{"formula": "H at an interstitial site in amorphous In-Ga-Zn oxide (In:Ga:Zn = 1:3:6 at. ratio)", "case": "structure 4, 154 atoms per cell", "xc": "DFT-r2SCAN", "remark": "a learned potential made the glass; not checked against measurements", "mean energy over all O sites, relative to the most stable form found (charge +1) [eV]": 0.64, "standard deviation of the energy over all O sites (charge +1) [eV]": 0.35}
{"formula": "oxygen vacancy (V_O) in amorphous indium gallium zinc oxide with In:Ga:Zn = 1:3:2", "case": "structure 4, 168 atoms per cell", "xc": "DFT-r2SCAN", "remark": "a learned potential made the glass; not checked against measurements", "mean energy over all O sites, relative to the most stable form found (charge +2, each only locally relaxed) [eV]": 2.04, "standard deviation of the energy over all O sites (charge +2, each only locally relaxed) [eV]": 0.84}
{"formula": "interstitial H in amorphous In-Zn oxide (In:Zn = 5:1)", "case": "174-atom sample no. 3", "xc": "DFT-r2SCAN", "remark": "a learned potential made the glass; not checked against measurements", "mean energy over all O sites, relative to the most stable form found (charge +1) [eV]": 0.85, "standard deviation of the energy over all O sites (charge +1) [eV]": 0.40}
{"formula": "H at an interstitial site in amorphous In-Ga-Zn oxide (In:Ga:Zn = 4:1:1 at. ratio)", "case": "structure 6, 174 atoms per cell", "xc": "DFT-r2SCAN", "remark": "a learned potential made the glass; not checked against measurements", "mean energy over all O sites, relative to the most stable form found (charge +1) [eV]": 1.03, "standard deviation of the energy over all O sites (charge +1) [eV]": 0.39}
{"formula": "amorphous indium zinc oxide (In:Zn = 1:3 in atomic ratio) with interstitial hydrogen", "case": "structure 5, 153 atoms per cell", "xc": "DFT-r2SCAN", "remark": "a learned potential made the glass; not checked against measurements", "mean energy over all O sites, relative to the most stable form found (charge +1) [eV]": 0.92, "standard deviation of the energy over all O sites (charge +1) [eV]": 0.32}
{"formula": "an O vacancy in amorphous Ga-Zn oxide (Ga:Zn = 1:1)", "case": "162-atom sample no. 2", "xc": "DFT-r2SCAN", "remark": "a learned potential made the glass; not checked against measurements", "mean energy over all O sites, relative to the most stable form found (charge +2, each only locally relaxed) [eV]": 2.07, "standard deviation of the energy over all O sites (charge +2, each only locally relaxed) [eV]": 0.86}
{"formula": "H interstitial in amorphous InGaZnO4 (cooling rate 3 K/ps)", "case": "structure 3, 168 atoms per cell", "xc": "DFT-r2SCAN", "remark": "a learned potential made the glass; not checked against measurements", "mean energy over all O sites, relative to the most stable form found (charge +1) [eV]": 0.69, "standard deviation of the energy over all O sites (charge +1) [eV]": 0.41}
{"formula": "amorphous indium gallium oxide (In:Ga = 1:5 in atomic ratio) with interstitial hydrogen", "case": "structure 2, 180 atoms per cell", "xc": "DFT-r2SCAN", "remark": "a learned potential made the glass; not checked against measurements", "mean energy over all O sites, relative to the most stable form found (charge +1) [eV]": 0.92, "standard deviation of the energy over all O sites (charge +1) [eV]": 0.35}